Computed values

Pb1 S4 Sn3 (Pm-3m, #221) was studied in MS2 (remark: doubtful: it includes the strain energy of another functional's geometry), where its energy relative to the composition-weighted average of PbS and SnS in their Fm-3m forms equals 5.655 meV atom⁻¹. Pb3 S4 Sn1 (Pm-3m, #221) was studied in MS2 (remark: doubtful: it includes the strain energy of another functional's geometry), where its energy relative to the composition-weighted average of PbS and SnS in their Fm-3m forms equals 5.176 meV atom⁻¹.